## Fe4Pt4Ni (space group I4/mmm), (100) surface, 4.0 Å film
HISS results
remark: doubtful
spin polarisation of the electronic states near the Fermi level: -50.55 %

## (10-10) CdSn3Se4 surface (space group R-3m, rhombohedral), 3.6-Å-thick slab
r²SCAN results
nearest-neighbor distance averaged over all atoms: 2.657 angstrom
slab thickness d between the centres of the outermost atoms: 3.585 angstrom
shortest interatomic distance d_min: 2.498 angstrom

## Ba2SrInGaSn2 (space group P1, triclinic)
GGA-PBEsol results
density of states within about 0.4 eV of the Fermi energy: 0.419 states/eV per atom
energy of mixing ΔE_mix (reference states: Ba3InGaSn2 and Sr3InGaSn2, both in space group Imm2): 7.753 meV atom⁻¹

## (0001) BaMg3 surface (space group P6_3/mmc, hexagonal), 8.0-Å-thick slab
optPBE-vdW results
density of states within about 0.2 eV of the Fermi energy: 0.973 states/eV per atom